DFT results

| compound | symmetry | theory | result |
|---|---|---|---|
| Ag₄Ba₂Sb₃As | P4̄m2 | r²SCAN+rVV10 | reflectance at 450 nm 43 %; reflectance at 550 nm 36 %; reflectance at 633 nm 30 %; reflectance at 650 nm 28 % |
| Ti-Co-Zn compound Ti₂CoZn₂ | I4/mmm | r2SCAN | average Bader volume of Ti 11.1 Å3; average Bader volume of Co 17.0 Å3; average Bader volume of Zn 16.2 Å3 |
| Sc2Te3 | P-31c | r²SCAN+rVV10 | average Bader volume of Sc 11.7 Å3; average Bader volume of Te 42.1 Å3 |
| FeCoGe₄ (iron cobalt germanide) | I4/mcm | r2SCAN | average Bader volume of Fe 11.7 Å3; average Bader volume of Co 11.6 Å3; average Bader volume of Ge 15.7 Å3 |
| PtRhSnO₆ (platinum rhodium tin oxide) | P4₂nm | r²SCAN shifted to the HSE06 gap | theoretical E_onset − E_g 0.07 eV; photon energy at which the direct absorption coefficient reaches 10 μm⁻¹ 1.49 eV; direct-transition absorption coefficient α(589 nm) 9.9 per μm; η_max of an ideal 0.5 μm thick solar cell (direct transitions only) 30.2 % |
| AgCuF3 | Pbam | r²SCAN+U | V_zz(Ag) 8.74 ×10²¹ V/m²; η of the EFG at Ag 0.35; V_zz(Cu) -22.7 ×10²¹ V/m²; η of the EFG at Cu 0.55; Cu quadrupolar coupling constant C_Q (absolute value) 121 MHz; highest Cu NQR frequency 63.3 MHz |
| MoGe (molybdenum germanide) | P2₁3 | r2SCAN | ΔH_f -0.07 eV atom⁻¹ |
| KTl₂F₇ (potassium thallium fluoride) | Cmmm | r²SCAN shifted to the HSE06 gap | photon energy at which the direct absorption coefficient reaches 1 μm⁻¹ 4.54 eV; theoretical E_onset − E_g 0.59 eV; photon energy at which the direct absorption coefficient reaches 10 μm⁻¹ 5.25 eV; direct-transition absorption coefficient α(589 nm) 0.00 per μm; η_max of an ideal 0.5 μm thick solar cell (direct transitions only) 0.0 % |